Li2SiO3 (Cmc21), (110) surface, 4.6 Å film by DFT-r2SCAN → surface energy σ 1.68 J/m^2
ecandrewsite (zinc metatitanate), (0001) surface, 4.6 Å film by WC (remark: doubtful: it includes the strain energy of another functional's geometry) → surface energy σ 0.89 J/m^2
ScVAl2 (Pmmm), (110) surface, 9.1 Å film by DFT-PBEsol → surface energy σ 1.57 J/m^2
trigonal barium disilicide (P-3m1), (11-20) surface, 6.1 Å film by DFT (LDA) (remark: doubtful: it includes the strain energy of another functional's geometry) → surface energy σ 0.76 J/m^2
CuPt-ordered In0.5Ga0.5As (R3m), (11-20) surface, 10.4 Å film by DFT-PBEsol → surface energy σ 0.57 J/m^2
Zn4S3Se (Cm), (010) surface, 5.9 Å film by DFT-PBE → surface energy σ 0.42 J/m^2
FeB-type YNi (Pnma), (010) surface, 10.3 Å film by DFT-PBE → surface energy σ 1.27 J/m^2
HfSn2 (P6222), (0001) surface, 7.6 Å film by DFT-r2SCAN (remark: doubtful: it includes the strain energy of another functional's geometry) → surface energy σ 1.28 J/m^2